Simulation summary

Within PBEsol, quasi-harmonic to first order, orthorhombic Tm<sub>4</sub>IrHg<sub>3</sub> (Cmmm, No. 65) is found to have a mean linear thermal expansion from 300 to 1000 K by PBEsol of 12.6 10⁻⁶/K, a mean linear thermal expansion at 300 K by PBEsol of 12.5 10⁻⁶/K, a mean Grüneisen parameter at 300 K by PBEsol of 1.79 and a thermal pressure coefficient at 300 K by PBEsol of 3.34 MPa/K.